| compound | system | functional | remark | result |
|---|---|---|---|---|
| As vacancy complexed with 2 F near the Al2O3/As-terminated GaAs(001) heterointerface | interface 1 (Al2O3 on the upper As-terminated GaAs(001) face), 0.7 Å into the GaAs | HSE06 | one site in one model; includes a wider rearrangement of the stack; the defect moves or rebonds away from this site; this method missed its lab check | transition level above valence band of GaAs (+1/-1) 0.93 eV |
| H/Si(110) (initially one H atop each surface Si) with 2.4 × 10¹⁴ cm⁻² of the H replaced by F | recoil ejection of SiF from the surface, COM kick to SiF along the outward normal, 3 Si-Si bonds to slab, group's Si at depth 1.31 Å from topmost atom, A_cell = 1.25 nm², T = 0 K | HSE06 on r²SCAN geometries | the same calculation in r2SCAN missed its lab check on differences between elements' cohesive energies | frozen-atom removal energy (to take neutral SiF far away with every atom frozen) 6.64 eV |
| additional I adatom on Al/Ir-terminated IrAl(110) already covered with 4.9 I per nm² | slab cell with a surface area of 1.02 nm² | optB88-vdW//rev-vdW-DF2 | the same calculation in rev-vdW-DF2 missed its lab check on clean surfaces | adsorption energy (negative if bound) -2.37 eV; change in adsorption energy from the clean surface (positive if weaker) 0.47 eV |
| amorphous phase of In-Ga-Zn-O with 4:1:1 cation stoichiometry | Ga atom (bonded to 5 O; 3.70 Å from the defect) at an O vacancy (charge +2; the missing O was bonded to 4 In; nearest metals In at 2.2 Å, In at 2.4 Å, In at 2.5 Å, In at 2.7 Å and In at 3.6 Å) | LAK on r²SCAN geometries | such values missed their lab check; a learned potential made the glass | quadrupole coupling C_Q of ⁷¹Ga 11.7 MHz |
| α-Al2O3 | substitutional Ru on the Al site (Ru_{Al}), charge +1, spin 1, about C1 symmetry, nucleus: O with 3 Al at 1.86 to 2.02 Å and 1 Ru at 1.95 Å, 1.95 Å from the atom with the most spin | r²SCAN on HSE06 geometries | the sign means little, as η is near 1 | quadrupole coupling eQVzz/h of ¹⁷O 3.63 MHz |
| clean ZrN(100) surface with an adsorbed Mg_5 cluster | most stable structure located, not reacted with the substrate | RPBE | the same calculation in r2SCAN+rVV10 missed its lab check; a larger cell may hold a lower, longer shape | binding energy per atom against isolated adatoms (positive if bound) 0.44 eV; energy per atom relative to the bulk metal 0.29 eV; binding energy per atom against free atoms (positive if bound) 1.05 eV; energy to split into adsorbed clusters of 3 and 2 atoms 0.95 eV |
| clean zincblende ZnS(110) | etch step Br2(g) → Br (on 1 S) + Br (on 2 Zn) (Br2 breaking its Br-Br bond), 1.22 nm² slab cell | transition-state theory on r²SCAN+rVV10 | not checked against measurements; a lower path may exist | log10 of the rate of crossing the barrier in s⁻¹ (from the gas at 1 Torr, per free site, 600 °C) 4.4; log10 of the rate constant of crossing the barrier in s⁻¹ (from the adsorbed state, 25 °C) 5.5; log10 of the rate constant of crossing the barrier in s⁻¹ (from the adsorbed state, 250 °C) 8.7; log10 of the rate constant of crossing the barrier in s⁻¹ (from the adsorbed state, 600 °C) 10.3 |
| gas-phase reaction SiF3OH + H2O → SiF2(OH)2 + HF | - | PBE0-D3(BJ)//ωB97X-D3(BJ) | - | reaction enthalpy at 298 K 31.8 kJ/mol |